DFT results

formula	space group	system	theory	remark	result
clean Mo(110)	-	band of the skeletal bend at CH bonded to two C and two Mo (mixed with the skeletal bend at C bonded to two C, Mo and N; the higher in wavenumber of 2 such; one mode per cell) at the reacting site after the step aniline → NHPh* + H* (aniline dissociates at a bond to H), A$_{cell}$ = 1.1 nm²	PBEsol	such values missed their lab check in r2SCAN+rVV10; the product may have lower forms	wave number (harmonic) 542 1/cm
diamond-cubic Ge	Fd-3m	S on Ge's site next to interstitial O, at the measured lattice, charge +2, Cs symmetry, local vibrational mode: the 2nd highest of 3	RPBE	-	ω$_{harm}$ (64-site cell, 1 k-point) 435 1/cm
bare α-Al2O3(0001)	-	band of the antisymmetric deformation of CH3 bonded to Si (the higher in wavenumber of 2 such; one mode per cell) at the reacting site after the step SiMe3Cl → SiMe3* + Cl*, 1.4 nm² cell	PBEsol	such values missed their lab check in r2SCAN+rVV10; other bonds also changed, which the equation doesn't show; the product may have lower forms	wave number (harmonic) 1440 1/cm
α-cristobalite SiO$_2$(101) surface with 4.9 single silanol groups per nm²	-	band of the antisymmetric Si-C stretch of CH3 bonded to Si (mixed with the rock of CH3 bonded to Si; one mode per cell) at the reacting site before the step O-SiMe3* + ZnEt2 → O-ZnEt* + SiMe3Et (earlier: SiMe3(NMe2) binds at O-H and loses NMe2 as HNMe2), A$_{cell}$ = 1.6 nm²	rev-vdW-DF2	such values missed their lab check in r2SCAN+rVV10; less sure, as it couples to atoms that were held	wave number (harmonic) 678 1/cm
4H-SiC	P63mc	As on Si's site next to interstitial N, 4H polytype, charge 0, C1 symmetry, local vibrational mode: the highest of 2, an asymmetric C-N-Si stretch	r2SCAN	-	wave number within the harmonic approximation 1310 1/cm; ν̃_harm (¹⁴N → ¹⁵N at the defect's N) 1282 1/cm; harmonic frequency with ¹³C replacing one ¹²C atom 1.42 Å from the defect's N 1295 1/cm
2H-MoS$_2$	-	pair made of C incorporated on the S sublattice and a S-site vacancy, 2H polytype, at the measured lattice, charge -1, Cs but nearly C3v symmetry, local vibrational mode: the highest of 3	HSE06	-	wave number within the harmonic approximation 739 1/cm
(0001) face of beta-Si$_3$N$_4$ carrying 6.0 NH$_2$ sites and 6.0 NH sites per nm²	-	band of the Si-Cl stretch of Cl bonded to Si (one mode per cell) at the reacting site after the step N-H* + SiMe3Cl → N-SiMe2Cl* + CH4, A$_{cell}$ = 1.5 nm²	PBEsol	such values missed their lab check in r2SCAN+rVV10; the product may have lower forms; less sure, as it couples to atoms that were held	wave number (harmonic) 445 1/cm
amorphous InGaZnO$_4$ with a surface OH density of 6.9 nm⁻²	-	band of the bend of OH bonded to Hf and In (the higher in wavenumber of 2 such; one mode per cell) at the reacting site before the step O-H* + O-HfCl3* → (O)2HfCl2* + HCl (earlier: HfCl4 binds at O-H and loses Cl as HCl), A$_{cell}$ = 1.2 nm²	rev-vdW-DF2	such values missed their lab check in r2SCAN+rVV10; one small patch, and a learned potential made the glass	wave number (harmonic) 1112 1/cm
otherwise H-terminated Si(001)-2×1	-	band of the bend of CH bonded to C and Si (the higher in wavenumber of 2 such; one mode per cell) at the reacting site after the step C2H2(g) → C2H2* (at the two atoms of one dimer (bare Si and bare Si)), A$_{cell}$ = 2.4 nm²	rev-vdW-DF2	the product may have lower forms	wave number (harmonic) 1210 1/cm
wurtzite AlN	P63mc	B on Al's site next to Si on Al's site, charge -1, C1 symmetry, local vibrational mode: the 3rd highest of 4, mostly of atoms other than the defect's Si and B, in a phonon gap	PBEsol at r2SCAN's lattice	its lab check passed, but had no case like this	wave number within the harmonic approximation 588 1/cm
InP	-	pair made of an interstitial H atom and an interstitial H atom, charge 0, D2d symmetry, local vibrational mode: the 2nd highest of 3, mainly a rattling of the whole H2 molecule, 2-fold degenerate	PBEsol at r2SCAN's lattice	-	ω$_{harm}$ (64-site cell, 1 k-point) 672 1/cm
clean Al(111)	-	band of the antisymmetric N-C stretch of CH3 bonded to N (mixed with the rock of CH3 bonded to N; the lower in wavenumber of 2 such; one mode per cell) at the reacting site before the step SiMe3* → SiMe2* + Me* (earlier: SiMe3(NMe2) dissociates at its bond to NMe2), A$_{cell}$ = 1.1 nm²	PBEsol	such values missed their lab check in r2SCAN+rVV10	wave number (harmonic) 1011 1/cm